Calculated properties

According to DFT-r2SCAN, HfTiMn₂ (space group P4/mmm) has a Bader partial charge averaged over Hf sites of 0.91 e, a Bader partial charge averaged over Ti sites of 1.02 e and a Bader partial charge averaged over Mn sites of -0.96 e. At the r2SCAN+rVV10 level, NbTe₂ (space group P6₃/mmc) shows a Bader partial charge averaged over Nb sites of 1.22 e and a Bader partial charge averaged over Te sites of -0.61 e. According to DFT-r2SCAN, MgZn2Ga8 (space group C2/m) has a Bader partial charge averaged over Mg sites of 1.58 e, a Bader partial charge averaged over Zn sites of 0.04 e and a Bader partial charge averaged over Ga sites of -0.21 e. At the r2SCAN+rVV10 level, PtIrTe₄ (space group P2/m) shows a Bader partial charge averaged over Pt sites of -0.46 e, a Bader partial charge averaged over Ir sites of -0.40 e and a Bader partial charge averaged over Te sites of 0.22 e.